Calculated properties

r²SCAN+rVV10 predicts that tricarbonyl(1,3-cyclohexadiene)ruthenium adsorbed on a full inhibitor layer of aniline (bound by aniline → C6H6N* + ½ H2; 1.9 per nm²), less one molecule per cell, on bare ruthenium(0001) (1.57 nm² cell) has a shortest distance from the molecule's C to the surface's Ru of 2.01 angstrom, a height of the precursor's Ru relative to the undisturbed layer's topmost non-H atom of 0.1 angstrom and a net charge of the adsorbed molecule by Bader charge analysis of -1.70 e.